rVV10 gives a Sb-for-Bi substitution in rhombohedral Bi₂Se₃ [R3̄m, #166] (1 in every 14 substituted) a calculated electronic gap between occupied and empty levels of 0.119 eV. LDA predicts that a Ni-for-Pd substitution (site 2 of 5) in PtPd₁₂Sn₃ [P4/mmm, #123] (1 in every 24 substituted) has a calculated electronic gap between occupied and empty levels of 0.000 eV. HSE06 predicts that an Er-for-Mg substitution in lithium niobate-type MgTiO₃ (1 in every 8 substituted) has a calculated electronic gap between occupied and empty levels of 0.449 eV, a net spin magnetisation per cell of 2 Bohr magnetons and a largest local magnetic moment (spin contribution) of 2.472 Bohr magnetons. HSE06 predicts that Tl substituting for Hg in Cd3Hg2S3Se2 [C2] (1 in 6) has a calculated electronic gap between occupied and empty levels of 0.000 eV. r2SCAN+SOC gives a Sn-for-Se substitution (site 1 of 3) in wurtz-stannite MgCu₂SiSe₄ (with 12.5% tin) a calculated electronic gap between occupied and empty levels of 0.000 eV. HSE06 predicts that a Ga-for-Ge substitution in HfPtGe [Pnma, #62] (1 in every 8 substituted) has a calculated electronic gap between occupied and empty levels of 0.000 eV. PBE0-1/3 predicts that Ir substituting for Hf in cubic Hf3N4 [I-43d] (1 in 12) has a calculated electronic gap between occupied and empty levels of 2.040 eV, a net spin magnetisation per cell of 1 Bohr magnetons and a largest local magnetic moment (spin contribution) of 0.486 Bohr magnetons. HSE06+D3(BJ) predicts that Sb₃Te₂S [P3̄m1, #164] has a calculated electronic gap between occupied and empty levels of 0.020 eV.